r2SCAN+rVV10 gives Ir(001) on In2O3(0001) (corundum structure) (remark: this method failed a lab check: a work of adhesion's change between two substrates) a work of separation W_sep of 1.70 J/m2, an interfacial work of adhesion (bounded above by 2γ of the metal) of 1.70 J/m2 and a contact angle of 121 deg.
r2SCAN+rVV10 gives AlF₃(0001) [R-3c] with a HfTe₅(010) [Cmcm] overlayer a shortest interatomic distance across the interface of 3.25 Å and an interfacial dipole shift of -0.20 eV.